First-principles data

With r2SCAN+rVV10, we obtain for CsCmS2 [R-3m, No. 166] a S NQCC (absolute value) of 0.281 MHz and a position of the highest-frequency peak in the sulfur NQR spectrum of 0.141 MHz. With DFT (r2SCAN), we obtain for ZrTi2InN [P4/mmm, No. 123] a Ti NQCC (absolute value) of 46.6 MHz, a position of the highest-frequency peak in the titanium NQR spectrum of 9.76 MHz, an indium electric field gradient (Vzz) of 4.58 ×10²¹ V/m², a (Vxx − Vyy)/Vzz at the In site of 0.06, an In NQCC (absolute value) of 85.5 MHz and a position of the highest-frequency peak in the indium NQR spectrum of 14.2 MHz. Calculations on Lu2TiO5 [C2/c, No. 15] with DFT (r2SCAN) yield a Ti NQCC (absolute value) of 29.8 MHz and a position of the highest-frequency peak in the titanium NQR spectrum of 6.32 MHz. With r2SCAN+U+rVV10, we obtain for CuRuI6 [C2/m, No. 12] a Ru NQCC (absolute value) of 50.2 MHz and a position of the highest-frequency peak in the ruthenium NQR spectrum of 15.0 MHz. With r2SCAN+rVV10, we obtain for GaBi (gallium bismuthide) [P4/nmm, No. 129] a Bi NQCC (absolute value) of 52.8 MHz and a position of the highest-frequency peak in the bismuth NQR spectrum of 8.80 MHz. Calculations on Eu2NiPdGa4 [Amm2] with DFT (r2SCAN) yield a Pd NQCC (absolute value) of 104 MHz and a position of the highest-frequency peak in the palladium NQR spectrum of 31.1 MHz. With r2SCAN+rVV10, we obtain for TcCl2F5 [P-1, No. 2] a Cl NQCC (absolute value) of 107 MHz and a position of the highest-frequency peak in the chlorine NQR spectrum of 53.7 MHz. With DFT (r2SCAN), we obtain for Ta4NiGa [I422, No. 97] a Ni NQCC (absolute value) of 11.6 MHz, a position of the highest-frequency peak in the nickel NQR spectrum of 5.78 MHz, a gallium electric field gradient (Vzz) of 3.10 ×10²¹ V/m², a (Vxx − Vyy)/Vzz at the Ga site of 0.00, a Ga NQCC (absolute value) of 12.8 MHz and a position of the highest-frequency peak in the gallium NQR spectrum of 6.40 MHz.